First-principles data

crystal	case	functional	remark	Ir Bader charge (ground state) [e]	Bader atomic charge q(Ir) in the core-hole final state, hole charge counted [e]
clean Ir(111) surface	surface Ir atom (bonded to 9 Ir, and to C and B of the adsorbate; 0.2 Å above the adsorbate-free surface's top heavy atom) beside reacted BMe3 (split into C2H6B (on Ir) and CH3 (on Ir)), coverage = 0.98/nm2	r2SCAN on r2SCAN+rVV10 geometries	other products may be lower	-0.02	-0.18